Simulation summary

At the r2SCAN+rVV10 level, chalcopyrite ZnSiP2 (temperature: 300, grain: 1) shows a maximum directional lattice thermal conductivity at 300 K from the Boltzmann transport equation with r2SCAN of 28.80 W m⁻¹ K⁻¹, an average lattice thermal conductivity κ_L at 300 K without isotope scattering (Boltzmann transport equation, r2SCAN) of 29.80 W m⁻¹ K⁻¹, a four-phonon contribution to the total scattering rate of heat-carrying phonons at 300 K (BTE, r2SCAN) of 6.0 %, a Λ at κ_cum/κ_L = 0.5 (r2SCAN phonon BTE, 300 K) of 528.8 nm, a lattice thermal conductivity along the a axis at 300 K from the Boltzmann transport equation with r2SCAN of 28.80 W m⁻¹ K⁻¹ and a b-axis κ_l at T = 300 K obtained by solving the BTE with the r²SCAN functional of 28.80 W m⁻¹ K⁻¹.

According to DFT (r2SCAN), MnLaPN [P4/nmm] has a mean imaginary relative permittivity ε″ due to interband transitions in the 800–2500 nm range of 10.7, an average 700–1350 nm optical absorption per particle volume for a small spherical nanoparticle in water of 4.8 μm² per μm³ and an average 400–700 nm optical absorption per particle volume for a small spherical nanoparticle in water of 12.5 μm² per μm³.